With r2SCAN shifted to the HSE06 gap, we obtain for CsPb₂IF₄ (P4/mmm) a refractive index at 589 nm (E ⊥ c) of 2.06 and a c-axis refractive index at 589 nm of 1.96.
With r2SCAN shifted to the HSE06 gap, we obtain for Y₂CuO₄ (I4/mmm) a refractive index at 589 nm (E ⊥ c) of 2.54 and a c-axis refractive index at 589 nm of 1.92.
With r2SCAN+rVV10 shifted to the HSE06 gap, we obtain for C₁₄H₁₂BBrF₄O₂ (P1̄) a real part of the refractive index at 589 nm with the electric field 41° off the a axis of 1.62, a refractive index at 589 nm at 49° to the c axis of 1.77 and a n (λ = 589 nm, E at 32° to b) of 1.92.
Calculations on LiCuCO₃ (Ibca) with r2SCAN shifted to the HSE06 gap yield a refractive index for 589 nm light polarised parallel to the a-axis of 1.93, a refractive index for 589 nm light polarised parallel to the b-axis of 1.94 and a c-axis refractive index at 589 nm of 1.84.
Calculations on Gd₅Tc₂O₁₂ (C2/m) with r2SCAN shifted to the HSE06 gap yield a n (λ = 589 nm, E at 5° to b) of 2.00, a refractive index at 589 nm at 12° to the c axis of 2.19 and a real part of the refractive index at 589 nm with the electric field 28° off the a axis of 2.38.
Calculations on Na₂TaNbSe₄ (P6̄m2) with r2SCAN shifted to the HSE06 gap yield a refractive index at 589 nm (E ⊥ c) of 4.35 and a c-axis refractive index at 589 nm of 2.79.
Calculations on Rb₂K₂V₂O₇ (C2/m) with r2SCAN shifted to the HSE06 gap yield a refractive index at 589 nm at 43° to the c axis of 1.72, a refractive index for 589 nm light polarised parallel to the b-axis of 1.81 and a real part of the refractive index at 589 nm with the electric field 30° off the a axis of 1.82.
With r2SCAN+U shifted to the HSE06 gap, we obtain for MgTi₂Si₄O₁₂ (P1) a refractive index at 589 nm at 49° to the c axis of 1.74, a n (λ = 589 nm, E along another direction 49° from c) of 1.75 and a n (λ = 589 nm, E at 28° to b) of 1.77.
With r2SCAN+U shifted to the HSE06 gap, we obtain for TlFe(AsO4)2 (I-4m2) a refractive index at 589 nm (E ⊥ c) of 2.11 and a c-axis refractive index at 589 nm of 2.22.
Calculations on Ni₃V₂S₈ (Pbam) with r2SCAN shifted to the HSE06 gap yield a refractive index for 589 nm light polarised parallel to the a-axis of 3.38, a refractive index for 589 nm light polarised parallel to the b-axis of 3.42 and a c-axis refractive index at 589 nm of 4.74.
Calculations on TlAuPuSe₃ (Cmcm) with r2SCAN+rVV10 shifted to the HSE06 gap yield a refractive index for 589 nm light polarised parallel to the a-axis of 2.99, a refractive index for 589 nm light polarised parallel to the b-axis of 3.12 and a c-axis refractive index at 589 nm of 2.29.
With r2SCAN+rVV10 shifted to the HSE06 gap, we obtain for C₄₀H₂₄S₂ (P1̄) a real part of the refractive index at 589 nm with the electric field 36° off the a axis of 0.42, a refractive index at 589 nm at 53° to the c axis of 1.82 and a refractive index at 589 nm at 49° to the c axis of 2.35.
With r2SCAN+U shifted to the HSE06 gap, we obtain for BiMnPaO₆ (P312) a refractive index at 589 nm (E ⊥ c) of 2.77 and a c-axis refractive index at 589 nm of 2.78.
Calculations on Pd₂MoO₆ (P4₂/mnm) with r2SCAN shifted to the HSE06 gap yield a refractive index at 589 nm (E ⊥ c) of 1.46 and a c-axis refractive index at 589 nm of 1.80.
Calculations on Cs₃InI₄ (Cmmm) with r2SCAN+rVV10 shifted to the HSE06 gap yield a refractive index for 589 nm light polarised parallel to the a-axis of 1.93, a refractive index for 589 nm light polarised parallel to the b-axis of 1.94 and a c-axis refractive index at 589 nm of 1.94.
Calculations on C₁₂H₁₂CuN₁₀O₆ (P1̄) with r2SCAN+rVV10 shifted to the HSE06 gap yield a real part of the refractive index at 589 nm with the electric field 29° off the a axis of 1.69, a refractive index at 589 nm at 38° to the c axis of 1.76 and a n (λ = 589 nm, E at 47° to b) of 1.86.